{"compound": "HfZrO4", "space_group": "Pc", "system": "Cr on Hf's site, polar orthorhombic phase, Hf and Zr in alternate (001) planes, charge +1, spin 1/2, about C1 symmetry, nucleus: O with 1 Cr at 1.61 Å, 1 Hf at 2.61 Å and 1 Zr at 2.70 Å, 1.61 Å from the atom with the most spin", "method": "DD-PBE0 on HSE06 geometries", "remark": "may be spin-contaminated", "¹⁷O isotropic hyperfine coupling constant [MHz]": 13.0, "¹⁷O anisotropic hfi parameter (A∥ − a)/2 [MHz]": -10.6, "¹⁷O quadrupole coupling constant [MHz]": 1.16, "local spin population from Voronoi analysis [electrons]": -0.186}
{"compound": "In-Ga-O in the amorphous phase (In:Ga at. ratio 3:1)", "system": "O atom (bonded to 4 In; 3.17 Å from the defect) at interstitial H (charge +1; as a hydroxyl; nearest metals In at 2.7 Å, In at 2.7 Å, In at 2.8 Å, Ga at 3.1 Å and In at 3.5 Å)", "method": "r2SCAN meta-GGA", "remark": "not checked against measurements; a learned potential made the glass; without the cell's charged background, about 0.2 eV higher per unit of positive charge; with the core hole its sign may differ", "O 1s BE shift (initial state only) vs. mean O BE of the defect-free film [eV]": 0.56, "initial-state chemical shift of the O 1s XPS binding energy from the same atom's defect-free value [eV]": 0.33}